Crystal, Symmetry, Theory, Remark, Result
Cd6 S3 Se1 Te2, C2/m, r²SCAN, -, formation enthalpy -0.57 eV per atom
Cd2 In1 N1, R3̄m, PBEsol, -, formation enthalpy 0.37 eV per atom
ordered K₀.₅Na₀.₅ZnP, P4mm, PET-OMat-S (machine-learned potential), -, elastic modulus C44 14.39 GPa; VRH Poisson's ratio 0.220; isotropic aggregate VP 3.781 km/s; shear sound speed (polycrystalline) 2.265 km/s; Debye temperature derived from elastic moduli 267.1 K
Ag3 Ca2, P3̄m1, WC, without LO-TO splitting, highest Γ-point phonon frequency 194 cm-1